CdZrTeO6 (space group P312, trigonal) by r2SCAN+rVV10 → shear modulus 47 GPa, E 126 GPa
Sn3O4 (space group P2_1/c, monoclinic) by r2SCAN+rVV10 → shear modulus 35 GPa, E 81 GPa
Mg8Pt4B (space group Fd-3m, cubic) by r2SCAN meta-GGA → shear modulus 38 GPa, E 100 GPa
AcN2 (space group C2/c, monoclinic) by r2SCAN meta-GGA → shear modulus 43 GPa, E 113 GPa
Sc16MgCo24Ir7 (space group C2/m, monoclinic) by r2SCAN meta-GGA → shear modulus 53 GPa, E 143 GPa
Hf3AlN (space group Cmcm, orthorhombic) by r2SCAN meta-GGA → shear modulus 107 GPa, E 264 GPa [experiment: Hf3AlN (phase not stated): shear modulus 100 GPa (ceramic), Young's modulus 246 GPa (ceramic)]
SrSn3 (space group R-3m, rhombohedral) by r2SCAN meta-GGA → shear modulus 14 GPa, E 35 GPa
Y5S7 (space group C2/m, monoclinic) by r2SCAN+rVV10 → shear modulus 42 GPa, E 108 GPa
Al2Se3 (space group R-3m, rhombohedral) by r2SCAN+D4 → shear modulus 24 GPa, E 60 GPa
Mg5NbRh6 (space group P-3m1, trigonal) by r2SCAN meta-GGA → shear modulus 70 GPa, E 181 GPa
Mg4Mo2O9 (space group P-3c1, trigonal) by r2SCAN meta-GGA → shear modulus 79 GPa, E 204 GPa
BiInO2 (space group Imma, orthorhombic) by r2SCAN+rVV10 → shear modulus 19 GPa, E 47 GPa
L21 Ru2VGe by r2SCAN meta-GGA → shear modulus 120 GPa, E 311 GPa
GaZr4N3 (space group P6_3/mmc, hexagonal) by r2SCAN meta-GGA → shear modulus 120 GPa, E 298 GPa
NaBaAlH6 (space group F-43m, cubic) by r2SCAN meta-GGA → shear modulus 21 GPa, E 51 GPa
Cu3VO6 (space group Cmc2_1, orthorhombic) by r2SCAN+U+rVV10 → shear modulus 32 GPa, E 82 GPa
TlFe(BO3)2 (space group R-3) by r2SCAN+U → shear modulus 69 GPa, E 182 GPa
ThAs (space group Fm-3m, cubic) by r2SCAN meta-GGA → shear modulus 51 GPa, E 131 GPa
Mg8Cd16Zn7CrSe32 (space group C2, monoclinic) by r2SCAN+rVV10 → shear modulus 17 GPa, E 46 GPa
Fe6Ga2B (space group P-62m, hexagonal) by r2SCAN meta-GGA → shear modulus 79 GPa, E 204 GPa
Th2CI3 (space group Pbcn, orthorhombic) by r2SCAN+D4 → shear modulus 15 GPa, E 37 GPa
Ca3CTe (space group Pm-3m, cubic) by r2SCAN meta-GGA → shear modulus 41 GPa, E 96 GPa
Cs2MgSiO4 (space group Cmc2_1, orthorhombic) by r2SCAN+U → shear modulus 14 GPa, E 37 GPa
BaTa2O6 (space group P-31m, trigonal) by r2SCAN+rVV10 → shear modulus 40 GPa, E 107 GPa
Ti2GeSi (space group P2_1/m, monoclinic) by r2SCAN meta-GGA → shear modulus 92 GPa, E 227 GPa
MnSb2O4 (space group P42/mbc) by r2SCAN+U → shear modulus 17 GPa, E 46 GPa
Pt5CdAs (space group P4/mmm, tetragonal) by r2SCAN meta-GGA → shear modulus 64 GPa, E 174 GPa
CuIn5Te8 (space group C2, monoclinic) by r2SCAN meta-GGA → shear modulus 15 GPa, E 39 GPa
SbSe2 (space group C2/m, monoclinic) by r2SCAN+rVV10 → shear modulus 14 GPa, E 35 GPa
α-PdBi2 (space group C2/m, monoclinic) by r2SCAN meta-GGA → shear modulus 20 GPa, E 54 GPa
NbCrSi (space group P-62m, hexagonal) by r2SCAN meta-GGA → shear modulus 113 GPa, E 279 GPa
Y5P4S (space group I4/m, tetragonal) by r2SCAN+rVV10 → shear modulus 67 GPa, E 163 GPa